Calculated properties

1. thermal ALD of NiSi on Ni/Si-terminated NiSi(010) (axes b < a < c) from Ni(acac)2, then SiH3N(CH3)2, doses: 10 Pa for 2 s then 100 Pa for 10 s, with 5 s purges, acac: acetylacetonate: a mean-field microkinetic model on optB88-vdW//rev-vdW-DF2 (worse than guessing on published processes) (remark: this model missed its lab check; the precursor already loosens a ligand as it lands; the model has no sink for the precursor's carbon, so any that stays limits growth; saturation is unsure, as dense layers rebuild the surface; no growth of NiSi, with solid C favoured; that may be false, as this functional puts deposition too far uphill) net Ni growth per cycle (200 °C) 0.00 atoms/nm², net Si growth per cycle (200 °C) 0.0090 atoms/nm²